Q: What does PBE+D3(BJ) give for trigonal ordered SnS$_{0.5}$Se$_{1.5}$ [P3m1]?
A: The K$_{0}$ is 34 GPa.